| Formula | Functional | Remark | E<sub>seg</sub> relative to the same defect in bulk TaN (negative = bound) [eV] |
|---|---|---|---|
| diffusion of the interstitial Cl along the Σ7 (21-30) twin boundary in WC-type TaN | DFT (r2SCAN) | not checked against measurements; the defect's lowest form includes an antisite, and might come apart; some host atoms leave their sites in the lowest form | -8.67 |